First-principles data

compound; symmetry; method; remark; result
Na2ZrSn2O7; P-1, #2; r2SCAN+rVV10; -; volume 14 Å³ per atom
Rb2HfTe3; C2/m; r2SCAN+rVV10; with spin-orbit coupling; energy above competing phases 32 meV/atom